Simulation summary

Electrons in BaGaGeH (P3m1) was studied in r2SCAN+SOC (remark: The undoped crystal's own electrons and holes change the coefficient by 10 μV/K or more up to 10¹⁸ per cm³ at 900 K, and the second set's often at heavier doping and lower temperature too. Those values hang on the gap, and on giving electrons and holes the same relaxation time. r2SCAN usually makes a gap too narrow. HSE06 gives these bands a gap of 0.81 eV), where its Seebeck coefficient at 900 K and a carrier concentration of 1e+18 cm⁻³ equals -352 μV K⁻¹, its Seebeck coefficient at 900 K and a carrier concentration of 1e+19 cm⁻³ equals -337 μV K⁻¹ and its Seebeck coefficient at 900 K and a carrier concentration of 1e+20 cm⁻³ equals -209 μV K⁻¹.
Conduction electrons in monoclinic tantala (C2/m) was studied in r2SCAN+SOC, where its maximum power factor divided by relaxation time at 300 K with a Seebeck coefficient magnitude of at least 100 μV/K equals 6.9 ×10¹⁰ W/(m K² s).
CdSO4·H2O (P21/c) was studied in DFT-r2SCAN, where its vibrational Helmholtz free energy at 50 K equals 137 meV per atom, its vibrational Helmholtz free energy at 100 K equals 135 meV per atom, its vibrational Helmholtz free energy at 200 K equals 126 meV per atom, its vibrational Helmholtz free energy at 298 K equals 111 meV per atom, its vibrational Helmholtz free energy at 600 K equals 39 meV per atom and its vibrational Helmholtz free energy at 1000 K equals -104 meV per atom.
Within DFT-r2SCAN, Ba2AlSbO6 (Fm-3m) is found to have an average LO phonon energy of 72 meV.
Within r2SCAN+SOC, conduction electrons in cubic lithium hexahydridoplatinate(IV) (Fm-3m) is found to have a Seebeck coefficient at 300 K and a carrier concentration of 1e+18 cm⁻³ of -474 μV K⁻¹, a Seebeck coefficient at 300 K and a carrier concentration of 1e+19 cm⁻³ of -279 μV K⁻¹, a Seebeck coefficient at 300 K and a carrier concentration of 1e+20 cm⁻³ of -109 μV K⁻¹ and a Seebeck coefficient at 300 K and a carrier concentration of 1e+21 cm⁻³ of -26 μV K⁻¹.
Holes in the valence band of G-lanthanum disilicate (P2_1/c) was studied in HSE06+SOC (remark: The holes are so heavy that they may hop rather than move in bands, which the calculation assumes), where its Seebeck coefficient at 300 K and a carrier concentration of 1e+18 cm⁻³ equals 746 μV K⁻¹, its Seebeck coefficient at 300 K and a carrier concentration of 1e+19 cm⁻³ equals 548 μV K⁻¹, its Seebeck coefficient at 300 K and a carrier concentration of 1e+20 cm⁻³ equals 349 μV K⁻¹ and its Seebeck coefficient at 300 K and a carrier concentration of 1e+21 cm⁻³ equals 146 μV K⁻¹.
Conduction electrons in tetragonal AgCuHgSiS4 (I-4) was studied in r2SCAN+SOC (remark: The undoped crystal's own electrons and holes change the coefficient by 10 μV/K or more up to 10¹⁸ per cm³ at 900 K, and the second set's often at heavier doping and lower temperature too. Those values hang on the gap, and on giving electrons and holes the same relaxation time. r2SCAN usually makes a gap too narrow. HSE06 gives these bands a gap of 1.45 eV), where its Seebeck coefficient at 600 K and a carrier concentration of 1e+18 cm⁻³ equals -372 μV K⁻¹, its Seebeck coefficient at 600 K and a carrier concentration of 1e+19 cm⁻³ equals -194 μV K⁻¹ and its Seebeck coefficient at 600 K and a carrier concentration of 1e+20 cm⁻³ equals -92 μV K⁻¹.
Within r2SCAN+SOC, TlPd3O4 (Fm-3m) (remark: The undoped crystal's own electrons and holes change the coefficient by 10 μV/K or more up to 10¹⁸ per cm³ at 900 K, and the second set's often at heavier doping and lower temperature too. Those values hang on the gap, and on giving electrons and holes the same relaxation time. r2SCAN usually makes a gap too narrow. HSE06 gives these bands a gap of 1.96 eV) is found to have an intrinsic thermopower at 600 K with a scattering rate proportional to the density of states of -576 μV K⁻¹ and an intrinsic thermopower at 900 K with a scattering rate proportional to the density of states of -328 μV K⁻¹.